Calculated properties

Compound & Space group & Case & Theory & Remark & Result \\
\hline
trigonal Cr2TaSiC4 & P3m1 & at 4.5 GPa & v2-sregTM & - & density of states within about 0.2 eV of the Fermi energy 0.288 states/eV per atom; spin polarization near EF -12.80 %; maximum atom-resolved spin moment 1.888 μB \\
tetragonal AlPt2Ti3 & P4/mmm & - & HSEsol & - & density of states within about 0.2 eV of the Fermi energy 0.735 states/eV per atom; isotropic shear modulus μ (Hill approximation) 81.84 GPa; aggregate Young's modulus Y (VRH) 214.2 GPa; second-order elastic constant C11 263.4 GPa; second-order elastic constant C12 175.1 GPa; second-order elastic constant C13 126.5 GPa \\
hexagonal Ag2Cu3Sr & P6/mmm & - & PBEsol & doubtful & density of states within about 0.2 eV of the Fermi energy 0.457 states/eV per atom \\
NbWMo4 & Cmmm & - & r²SCAN+rVV10+SOC & - & density of states within about 0.2 eV of the Fermi energy 0.467 states/eV per atom \\
monoclinic AuNi4 & C2/m & - & WC & - & density of states within about 0.2 eV of the Fermi energy 1.559 states/eV per atom; spin polarization near EF -76.06 %; maximum atom-resolved spin moment 0.688 μB \\
trigonal Sc3SbBi2 & P-3m1 & - & PBEsol & - & density of states within about 0.2 eV of the Fermi energy 0.200 states/eV per atom \\
hexagonal Nb3Ta4 & P6/mmm & -1.2% biaxial strain in the (0001) plane & HSE06 & - & density of states within about 0.2 eV of the Fermi energy 0.709 states/eV per atom; ⟨σ∥⟩ (tension positive) -3.521 GPa \\
L12 Rh3Ti & - & +1.5% uniaxial strain along [111] & MS2 & - & density of states within about 0.2 eV of the Fermi energy 0.783 states/eV per atom; Fermi velocity averaged over the Fermi surface 4.381 10⁵ m/s \\
trigonal Ga4NP2Sb & P3m1 & - & TM & - & density of states within about 0.2 eV of the Fermi energy 0.116 states/eV per atom \\
rhombohedral Ni2PdCo & R3m & +2.4% biaxial strain in the (0001) plane & rMS-RPBEl & - & density of states within about 0.2 eV of the Fermi energy 1.144 states/eV per atom; Fermi velocity averaged over the Fermi surface 2.961 10⁵ m/s; spin polarization near EF -69.29 %; maximum atom-resolved spin moment 1.966 μB \\
orthorhombic TaW2 & Cmcm & on the lattice of W2Mo & optB88-vdW & - & density of states within about 0.2 eV of the Fermi energy 0.389 states/eV per atom \\
cubic Ba4O3F & Pm-3m & - & PBEsol & - & density of states within about 0.2 eV of the Fermi energy 0.225 states/eV per atom; isotropic shear modulus μ (Hill approximation) 36.32 GPa; aggregate Young's modulus Y (VRH) 93.66 GPa; second-order elastic constant C11 141.6 GPa; second-order elastic constant C12 40.41 GPa; second-order elastic constant C44 29.02 GPa \\
trigonal Ag2Cu3Ni & P-3m1 & -1% uniaxial strain along [0001] & HSE06 & - & density of states within about 0.2 eV of the Fermi energy 0.329 states/eV per atom; energy relative to the unstrained structure 0.772 meV per atom; uniaxial stress (tension positive) -1.705 GPa \\
tetragonal NiIrSi & P4_2/mmc & - & r2SCAN & - & density of states within about 0.2 eV of the Fermi energy 0.416 states/eV per atom; direction-averaged Drude plasma frequency 6.172 eV; unscreened plasma energy in the basal plane 6.496 eV; Drude plasma energy ħω_p along the c axis 5.467 eV; bulk resistivity × MFP, directional mean 10.40 10⁻¹⁶ Ω m²; ρλ perpendicular to the c-axis 9.575 10⁻¹⁶ Ω m² \\
hexagonal CuHfP & P-6m2 & - & PBEsol & - & density of states within about 0.2 eV of the Fermi energy 0.097 states/eV per atom; isotropic shear modulus μ (Hill approximation) 93.53 GPa; aggregate Young's modulus Y (VRH) 238.6 GPa; second-order elastic constant C11 310.4 GPa; second-order elastic constant C12 150.0 GPa; second-order elastic constant C13 114.0 GPa \\
orthorhombic PdV5 & Cmmm & at 1.5 GPa & WC & - & density of states within about 0.2 eV of the Fermi energy 0.913 states/eV per atom \\
hexagonal AlCu3 & P6_3/mmc & - & AM05 & - & density of states within about 0.2 eV of the Fermi energy 0.311 states/eV per atom \\
cubic TaHf3N & Pm-3m & - & vdW-DF & - & density of states within about 0.2 eV of the Fermi energy 0.593 states/eV per atom \\
tetragonal Pb2CGe & I-42d & - & r2SCAN & - & density of states within about 0.2 eV of the Fermi energy 0.085 states/eV per atom \\
cubic PdNiCa2 & Fm-3m & on the lattice of Ca2PtPd & HSEsol & doubtful: the cells may be in different spin or electronic states, so their differences needn't come from the stated change & density of states within about 0.2 eV of the Fermi energy 0.298 states/eV per atom \\
cubic GaCoFeTi & F-43m & - & WC & - & density of states within about 0.2 eV of the Fermi energy 0.197 states/eV per atom; Fermi velocity averaged over the Fermi surface 2.286 10⁵ m/s \\
Hf2N & P-3m1 & - & HSE06 & - & density of states within about 0.2 eV of the Fermi energy 0.519 states/eV per atom; Fermi velocity averaged over the Fermi surface 4.123 10⁵ m/s \\
tetragonal RuBaP & P4/nmm & on the lattice of SrRuP & HISS & - & density of states within about 0.2 eV of the Fermi energy 0.559 states/eV per atom \\
NiAs-type scandium monotelluride & P6_3/mmc & - & optB88-vdW & - & density of states within about 0.2 eV of the Fermi energy 0.889 states/eV per atom \\